According to r2SCAN+rVV10, NaBr (100) [Fm-3m] on top of Ba₃TiS₅ (001) [I4/mcm] has an ideal work of separation of 0.336 J/m^2, a shortest nearest-neighbor distance across the interface of 2.69 Å and an interface dipole barrier of -0.151 eV.
According to r2SCAN+rVV10, Pmmn CuTe(001) on P4/mmm TiAl(110) has an ideal work of separation of 1.49 J/m^2, a shortest nearest-neighbor distance across the interface of 2.72 Å and a junction contact potential of 0.551 eV.
According to r2SCAN+rVV10, In (101) [I4/mmm] on top of Xe (111) [Fm-3m] (remark: this method failed a lab check: work of separation) has an ideal work of separation of 0.165 J/m^2.
According to r2SCAN+rVV10, Cu (111) [Fm-3m] on top of PtTe (0001) [R-3m] has an ideal work of separation of 1.49 J/m^2, a shortest nearest-neighbor distance across the interface of 2.48 Å and a junction contact potential of 0.00696 eV.